Calculated properties

According to N12, neutral H in an interstitial position (H(i)) in HfCuGaAl (No. 47) (pure-element reservoirs, 32-atom supercell) (remark: doubtful: it includes the strain energy of another functional's geometry) has a formation energy of 0.20 eV.

According to GGA-PBEsol, a neutral Ag interstitial in Ag5InF8 (C2/m) (28-atom cell, from the pure elements) (remark: doubtful: the cells may differ in a second way, such as a distortion that only some of them made, so their differences needn't come from the stated change) has a formation energy of 0.19 eV.

According to PET-OMAD-S (machine-learned potential), a neutral Ti vacancy defect (Vac(Ti)) (site 3 of 7) in WTi7Si5Ge3 (No. 6) (pure-element reservoirs, 32-atom supercell) has a formation energy of 1.85 eV.

According to PET-OMAD-S (machine-learned potential), neutral interstitial Cu (Cu(i)) in Ca4Cu3Zn (No. 25) (pure-element reservoirs, 32-atom supercell) has a formation energy of 0.76 eV.

According to LDA, neutral H in an interstitial position (H(i)) in YRuP (No. 189) (pure-element reservoirs, 27-atom supercell) (remark: doubtful: it includes the strain energy of another functional's geometry) has a formation energy of -0.32 eV.

At the LDA level, a neutral Ge vacancy in Al5Ge (Cmmm) (36-atom cell, Ge-rich) (remark: doubtful: it includes the strain energy of another functional's geometry) shows a formation energy of 0.35 eV.

According to r2SCAN+SOC, a neutral Rh vacancy defect (Va(Rh)) in V6RhGa (No. 200) (pure-element reservoirs, 32-atom supercell) has a formation energy of 4.77 eV.

At the GGA-PBEsol level, neutral Cu on the As site (Cu(As)) in CuAsO4 (No. 15) (pure-element reservoirs, 36-atom supercell) shows a formation energy of 6.15 eV.

At the HSE level, a neutral Sn vacancy defect (Vac(Sn)) (site 1 of 3) in BaSn5Te6 (No. 12) (pure-element reservoirs, 36-atom supercell) (remark: doubtful: it includes the strain energy of another functional's geometry) shows a formation energy of 1.34 eV.

According to rev-vdW-DF2, a neutral Al vacancy defect (Vac(Al)) (next to 13 Cu and 1 Ru) in RuCu8Al3 (No. 156) (pure-element reservoirs, 48-atom supercell) (remark: doubtful: it includes the strain energy of another functional's geometry) has a formation energy of 1.82 eV.

According to HSE, a neutral Au vacancy defect (Vac(Au)) in La2AuCu2 (No. 127) (pure-element reservoirs, 30-atom supercell) (remark: doubtful: it includes the strain energy of another functional's geometry) has a formation energy of 2.12 eV.

According to PET-OMAD-S (machine-learned potential), neutral B in an interstitial position (B(i)) in Ca2Pt3AuGe4 (No. 115) (pure-element reservoirs, 30-atom supercell) (remark: doubtful) has a formation energy of 1.94 eV.

According to r²SCAN, a neutral V vacancy (next to 7 Mo and 7 V) in V3Mo2 (R-3m) (35-atom cell, Mo-rich) has a formation energy of 3.25 eV.

At the LDA level, a neutral Sn vacancy defect (Vac(Sn)) in Y2Cu2GeSn (No. 156) (pure-element reservoirs, 24-atom supercell) (remark: doubtful: it includes the strain energy of another functional's geometry) shows a formation energy of 3.51 eV.

According to GGA-PBEsol, a neutral Sn vacancy defect (Vac(Sn)) (site 1 of 6) in Sn6GeSi3 (No. 160) (pure-element reservoirs, 30-atom supercell) (remark: doubtful: it relaxed to a cell whose proportions differ from the given one's by over 8%) has a formation energy of 2.55 eV.

According to PET-OMat-S (machine-learned potential), a neutral Cu vacancy defect (Vac(Cu)) (site 1 of 4) in Mo3Cu4Al4 (No. 8) (pure-element reservoirs, 33-atom supercell) has a formation energy of 1.34 eV.

According to HSE, neutral Zr on the Ir site (Zr(Ir)) in Zr2IrPtSi2 (No. 31) (pure-element reservoirs, 24-atom supercell) (remark: doubtful: it includes the strain energy of another functional's geometry) has a formation energy of 2.50 eV.

According to r²SCAN, neutral O in an interstitial position (O(i)) in CaPtZnAl2 (No. 107) (pure-element reservoirs, 25-atom supercell) has a formation energy of -3.61 eV.

At the r²SCAN level, neutral Si on the Fe site (Si(Fe)) in MnFeSi2 (No. 123) (pure-element reservoirs, 32-atom supercell) (remark: doubtful: a missing or small moment may come from starting with too little spin, or none) shows a formation energy of 2.18 eV.

At the r²SCAN level, neutral interstitial S (S(i)) in MgZn5S5Se (No. 8) (pure-element reservoirs, 36-atom supercell) shows a formation energy of 2.18 eV.

According to LAK, a neutral Mg vacancy defect (Vac(Mg)) (site 2 of 2) in Mg7TiH16 (No. 225) (pure-element reservoirs, 24-atom supercell) (remark: doubtful: it includes the strain energy of another functional's geometry) has a formation energy of 1.90 eV.

At the HSE level, neutral Se on the Ga site (Se(Ga)) in YGaSe2 (No. 166) (pure-element reservoirs, 28-atom supercell) (remark: doubtful: it includes the strain energy of another functional's geometry) shows a formation energy of 2.76 eV.

At the optB88-vdW level, a neutral Pd vacancy defect (Vac(Pd)) (site 5 of 5) in ScPd14Zn (No. 123) (pure-element reservoirs, 32-atom supercell) (remark: doubtful: it includes the strain energy of another functional's geometry) shows a formation energy of 1.10 eV.

According to PET-OMat-S (machine-learned potential), a neutral Ni vacancy defect (Vac(Ni)) in IrCo2Ni (No. 119) (pure-element reservoirs, 32-atom supercell) has a formation energy of 1.83 eV.

At the r²SCAN level, a neutral In vacancy defect (Vac(In)) in Pd9AuIn2 (No. 123) (pure-element reservoirs, 24-atom supercell) shows a formation energy of 3.34 eV.

According to GGA-PBEsol, a neutral Fr vacancy in Fr2NbSeBr5 (I4mm) (36-atom cell, from the pure elements) has a formation energy of 4.38 eV.

At the rev-vdW-DF2 level, neutral Al on the Hf site (Al(Hf)) in Hf2RuAl3 (No. 166) (pure-element reservoirs, 24-atom supercell) (remark: doubtful: it includes the strain energy of another functional's geometry) shows a formation energy of 0.80 eV.

According to vdW-DF2, a neutral Se vacancy (site 1 of 2) in Cu2FeSiSe4 (Fmm2) (32-atom cell, from the pure elements) (remark: doubtful: it includes the strain energy of another functional's geometry) has a formation energy of 0.41 eV.

According to r2SCAN+D3(BJ), a neutral S vacancy (site 2 of 3) in Hf3Sn2S3Se7 (P3m1) (45-atom cell, from the pure elements) has a formation energy of 4.63 eV.

At the HSE level, neutral interstitial Y (Y(i)) in Y2AuIn8 (No. 123) (pure-element reservoirs, 33-atom supercell) (remark: doubtful: it includes the strain energy of another functional's geometry) shows a formation energy of -0.03 eV.

At the r2SCAN+rVV10 level, a neutral S vacancy (next to 1 Cd, 2 Mg and 1 Zn) in MgCdZnS3 (Cm) (36-atom cell, from the pure elements) shows a formation energy of 3.98 eV.

At the HSE level, a neutral Ag vacancy defect (Vac(Ag)) (site 3 of 3) in Ag3In (No. 12) (In-rich environment, 32 atoms per supercell) (remark: doubtful: it includes the strain energy of another functional's geometry) shows a formation energy of 0.50 eV.